1. α-cristobalite SiO2(101) with 4.9 single silanols per nm², etch step (*CH2)Si(CH3)3 + HF(g) + H2O(g) → *CH3 + H2O(g) + SiF(CH3)3(g) (HF breaking the last Si-C back bond, with H2O as the proton's relay), 1.63 nm² cell: RPBE//r²SCAN+rVV10 (remark: r2SCAN+rVV10 missed its lab check on barriers) activation barrier (from the adsorbed state) 1.75 eV, transition-state energy (relative to the separated reactants) 0.91 eV, reverse barrier (from the adsorbed products) 2.61 eV, overall barrier (largest rise from any state to a later one, desorption included) 1.75 eV
2. clean Ge(111)-2×2 with adatoms, reaction H2S(g) → SH* + H* (dissociative adsorption; SH goes to the Ge adatom and H to the Ge rest atom) at an adatom and the nearest rest atom (bare Ge and bare Ge), 1.66 nm² cell: HSE06-D3(BJ)//r²SCAN+rVV10 (remark: r2SCAN+rVV10 missed its lab check on barriers) activation barrier (from the adsorbed state) 0.27 eV, transition-state energy (relative to the separated reactants) -0.12 eV, reverse barrier 1.12 eV, overall barrier (largest rise from any state to a later one) 0.27 eV